First-principles data

Q: What does PBEsol give for Sc4NbGa3 in I4/mmm?
A: The reflectance at 589 nm is 54.43 %, the refractive index at 589 nm is 3.357, the extinction coefficient at 589 nm is 3.238, the refractive index at 193 nm is 1.123 and the extinction coefficient at 193 nm is 2.278.

Q: What does PBEsol give for NiPd₄Ru₄ in I4/mmm (ε_[001] = +2%, uniaxial)?
A: The reflectance at 589 nm is 77.35 %, the refractive index at 589 nm is 2.617, the extinction coefficient at 589 nm is 5.757, the refractive index at 193 nm is 0.775 and the extinction coefficient at 193 nm is 2.086.

Task: estimate the PBEsol result for Al₂CrMo₃C₂ in P3m1 (strained +2.25% in shear between [1-100] and [11-20]).
Answer: reflectance at 589 nm 40.83 %, refractive index at 589 nm 3.237, extinction coefficient at 589 nm 1.982, refractive index at 193 nm 2.006 and extinction coefficient at 193 nm 2.844

Task: estimate the revTPSS result for La5As4Bi in I4/mmm.
Answer: reflectance at 589 nm 34.67 %, refractive index at 589 nm 3.065, extinction coefficient at 589 nm 1.497, refractive index at 193 nm 1.340 and extinction coefficient at 193 nm 2.198

Q: What does r²SCAN give for PdTe₅ in C2/m (+2% biaxial strain parallel to (001), zero out-of-plane strain)?
A: The reflectance at 589 nm is 60.81 %, the refractive index at 589 nm is 3.343, the extinction coefficient at 589 nm is 3.907, the refractive index at 193 nm is 1.460 and the extinction coefficient at 193 nm is 1.470.

Q: What does TASK give for PbNb₇ in I4/mmm?
A: The reflectance at 589 nm is 61.84 %, the refractive index at 589 nm is 2.893, the extinction coefficient at 589 nm is 3.895, the refractive index at 193 nm is 1.237 and the extinction coefficient at 193 nm is 2.881.

Task: estimate the PBEsol result for Ni₇Ta in C2/m.
Answer: reflectance at 589 nm 62.28 %, refractive index at 589 nm 3.127, extinction coefficient at 589 nm 4.016, refractive index at 193 nm 1.039 and extinction coefficient at 193 nm 2.058

Task: estimate the PBEsol result for magnesium metasilicate post-perovskite in Cmcm.
Answer: reflectance at 589 nm 9.148 %, refractive index at 589 nm 1.867, extinction coefficient at 589 nm 0.000, refractive index at 193 nm 2.086 and extinction coefficient at 193 nm 0.154
Experiment gives MgSiO3 (phase not stated) a refractive index of 1.65 (at 589 nm).

Q: What does rev-vdW-DF2 give for MoVTi₂S₈ in Pmm2?
A: The reflectance at 589 nm is 38.13 %, the refractive index at 589 nm is 3.763, the refractive index at 193 nm is 1.251 and the extinction coefficient at 193 nm is 1.870.

Task: estimate the GW (G0W0 from HSE06) result for CSe in Pnma (at p = 0.5 GPa) (remark: doubtful: the result may owe much to the strain of another method's geometry).
Answer: reflectance at 589 nm 10.55 %, refractive index at 589 nm 1.962, refractive index at 193 nm 2.855 and extinction coefficient at 193 nm 0.939

Task: estimate the PBEsol result for Ni₃Mn₂CoW₆ in P4mm (in the Fe₆CoMn₂Ni₃ lattice).
Answer: reflectance at 589 nm 65.16 %, refractive index at 589 nm 3.711, extinction coefficient at 589 nm 4.518, refractive index at 193 nm 1.898 and extinction coefficient at 193 nm 3.341

Q: What does HSE06 give for ZrAu₃NaSe₂S₂ in Cmm2?
A: The reflectance at 589 nm is 22.40 %, the refractive index at 589 nm is 2.783, the extinction coefficient at 589 nm is 0.187, the refractive index at 193 nm is 1.815 and the extinction coefficient at 193 nm is 1.257.

Task: estimate the revTPSS result for AgYHfMg in P4mm.
Answer: reflectance at 589 nm 58.84 %, refractive index at 589 nm 2.711, extinction coefficient at 589 nm 3.546, refractive index at 193 nm 1.095 and extinction coefficient at 193 nm 1.699

Task: estimate the PBEsol result for CrCo2PdN in P4/mmm (+2.4% uniaxial strain along [001]).
Answer: reflectance at 589 nm 59.49 %, refractive index at 589 nm 2.966, extinction coefficient at 589 nm 3.682, refractive index at 193 nm 1.332 and extinction coefficient at 193 nm 2.237

Task: estimate the RS-DDH result for ordered AlP₀.₄As₀.₆ in I-4m2 (at p = 1 GPa).
Answer: reflectance at 589 nm 23.93 %, refractive index at 589 nm 2.916, extinction coefficient at 589 nm 0.000, refractive index at 193 nm 2.077 and extinction coefficient at 193 nm 3.062

Q: What does PBEsol give for V2CrGaO6 in R3?
A: The reflectance at 589 nm is 25.94 %, the refractive index at 589 nm is 2.666, the extinction coefficient at 589 nm is 0.980, the refractive index at 193 nm is 2.305 and the extinction coefficient at 193 nm is 1.443.

Q: What does PBEsol give for TaCoSi in P4/nmm?
A: The reflectance at 589 nm is 45.25 %, the refractive index at 589 nm is 3.415, the extinction coefficient at 589 nm is 2.336, the refractive index at 193 nm is 1.328 and the extinction coefficient at 193 nm is 2.647.

Q: What does r²SCAN give for InCu₂AgPd₂ in P-6m2?
A: The reflectance at 589 nm is 67.04 %, the refractive index at 589 nm is 1.688, the extinction coefficient at 589 nm is 3.642, the refractive index at 193 nm is 1.356 and the extinction coefficient at 193 nm is 1.573.

Q: What does HSE06+BSE give for Be₂MgS₃ in Cc?
A: The reflectance at 589 nm is 16.80 % and the refractive index at 589 nm is 2.389.

Q: What does PBEsol give for NbHfCa₂Se₆ in P4/mmm (in the Sr₂HfNbSe₆ lattice)?
A: The reflectance at 589 nm is 35.10 %, the refractive index at 589 nm is 2.465, the extinction coefficient at 589 nm is 1.785, the refractive index at 193 nm is 1.597 and the extinction coefficient at 193 nm is 1.666.

Q: What does PBEsol give for MnLa2C2 in I4/mmm?
A: The reflectance at 589 nm is 42.18 %, the refractive index at 589 nm is 3.046, the extinction coefficient at 589 nm is 2.168, the refractive index at 193 nm is 1.850 and the extinction coefficient at 193 nm is 1.544.

Q: What does r²SCAN give for PtMo₃B₄ in Pmmm?
A: The reflectance at 589 nm is 60.41 %, the refractive index at 589 nm is 3.155 and the refractive index at 193 nm is 2.145.

Q: What does PBEsol give for SnCoLa₅ in P4/mmm?
A: The reflectance at 589 nm is 63.04 %, the refractive index at 589 nm is 2.806, the extinction coefficient at 589 nm is 3.985, the refractive index at 193 nm is 0.776 and the extinction coefficient at 193 nm is 2.124.

Task: estimate the r²SCAN result for PtOsCaSi₂ in I-4m2.
Answer: reflectance at 589 nm 49.58 %, refractive index at 589 nm 3.145, extinction coefficient at 589 nm 2.787, refractive index at 193 nm 1.929 and extinction coefficient at 193 nm 1.742

Q: What does r²SCAN give for tungsten dioxide (WO₂) in Pbcn?
A: The reflectance at 589 nm is 25.62 %, the refractive index at 589 nm is 2.503, the extinction coefficient at 589 nm is 1.091, the refractive index at 193 nm is 1.825 and the extinction coefficient at 193 nm is 1.107.

Q: What does r²SCAN give for ZnPbSrSb₂ in Cmc2₁?
A: The reflectance at 589 nm is 51.11 %, the refractive index at 589 nm is 4.342, the extinction coefficient at 589 nm is 2.643, the refractive index at 193 nm is 0.635 and the extinction coefficient at 193 nm is 1.998.

Q: What does MVS give for Ti4TaAl5 in P4/mmm?
A: The reflectance at 589 nm is 50.89 %, the refractive index at 589 nm is 2.755, the extinction coefficient at 589 nm is 2.888, the refractive index at 193 nm is 2.174 and the extinction coefficient at 193 nm is 2.204.

Task: estimate the r²SCAN result for FeTi₂LaO₆ in R3.
Answer: reflectance at 589 nm 12.59 %, refractive index at 589 nm 2.091, extinction coefficient at 589 nm 0.119, refractive index at 193 nm 2.289 and extinction coefficient at 193 nm 1.147

Task: estimate the GAM result for TaMoCo6 in I4mm.
Answer: reflectance at 589 nm 67.83 %, refractive index at 589 nm 3.991, extinction coefficient at 589 nm 4.971, refractive index at 193 nm 0.910 and extinction coefficient at 193 nm 2.444

Task: estimate the MGGAC result for Sn₃TiSSe₇ in Pm (-2.4% isotropic strain within the (001) plane).
Answer: reflectance at 589 nm 28.09 %, refractive index at 589 nm 3.061, extinction coefficient at 589 nm 0.732, refractive index at 193 nm 2.378 and extinction coefficient at 193 nm 2.223

Task: estimate the LDA result for AgNb in P4/mmm.
Answer: reflectance at 589 nm 58.97 %, refractive index at 589 nm 2.390, extinction coefficient at 589 nm 3.436, refractive index at 193 nm 1.350 and extinction coefficient at 193 nm 1.829

Q: What does r²SCAN give for WTi3S4Se4 in R3m?
A: The reflectance at 589 nm is 33.19 %, the refractive index at 589 nm is 2.435, the extinction coefficient at 589 nm is 1.667, the refractive index at 193 nm is 1.478 and the extinction coefficient at 193 nm is 1.798.